| Formula | Symmetry | Case | Theory | Surface energy [J/m2] |
|---|---|---|---|---|
| cesium sodium scandium hydride Cs2NaScH6 | Fm-3m | (110) facet, t_film = 6.3 Å | r2SCAN | 0.31 |
| BaNbRhO6 | P312 | (11-20) surface, 5.3 Å film | PBEsol | 0.62 |
| V-Al compound V5Al | Cmmm | (100) facet, t_film = 6.4 Å | r2SCAN | 2.63 |
| Ga5PAs2Sb2 | Cm | (010) surface, 8.2 Å film | r2SCAN | 0.63 |
| RbAlSbH (11-20) surface | R3m | t_film = 13.1 Å | HSE06 | 0.38 |
| Hf4InC2As (11-20) surface | P-6m2 | t_film = 5.0 Å | PBEsol | 2.35 |
| strontium lead telluride Sr3PbTe4 | P4/mmm | (110) facet, t_film = 13.1 Å | r2SCAN | 0.29 |
| Zr-Co-Pt compound Zr4CoPt | I422 | (100) facet, t_film = 6.5 Å | r2SCAN+rVV10 | 2.15 |